Calculated properties

| compound | symmetry | case | functional | remark | result |
|---|---|---|---|---|---|
| orthorhombic In₃Mg₂Ca₃ (010) surface | No. 71 | 12.3 Å film | HSE06 | - | computed band gap 0.00 eV |
| monoclinic NaAsS₂ | No. 15 | - | PET-OMat-S (machine-learned potential) | - | heat of formation -0.60 eV atom⁻¹ |
| Nb5WMn4 | P4/mmm | (101) surface, 12.0 Å film | GGA-PBEsol | - | surface energy γ 3.13 J m-2 |
| monoclinic Pt₂IrMo₃ (100) surface | No. 10 | 14.6 Å film | GGA-PBEsol | - | density of states within about 0.2 eV of the Fermi energy 0.715 states/eV per atom |
| Al6PAs5 | Cm | (010) surface, 12.0 Å film | LDA | - | E_vac − E_CBM 4.62 eV |
| Au3Ag2Sn2 | C2/m | Mg substituting for Ag, 1 in 8 | r²SCAN | - | density of states within about 0.4 eV of the Fermi energy 0.308 states/eV per atom |
| monoclinic W₂Ti₂C₃ (001) surface | No. 12 | 5.1 Å film | SOGGA | doubtful: it includes the strain energy of another functional's geometry | surface energy γ 3.08 J m-2 |
| hexagonal ZnRbP (112̄0) surface | No. 187 | 12.2 Å film | GGA-PBEsol | - | surface energy γ 0.48 J m-2 |